Calculated properties

Q: What does PBEsol ΔSCF on r2SCAN+rVV10 geometries give for an F atom (bonded to 2 Hf of the surface) of reacted MoF6 (split into F5Mo (on O) and F (on Hf)) on HfO2(001) (monoclinic, aminated, 3.8 bridging NH2 + 3.8 bridging OH per nm²) (coverage = 0.95/nm2) (remark: its lab check passed, but had no case like this; the surface is metastable, as it has a lower form; other products may be lower)?
A: The binding energy Eb of the fluorine 1s level with respect to the vacuum level of the surface without adsorbates (calibrated to one measured line) is 689.42 eV.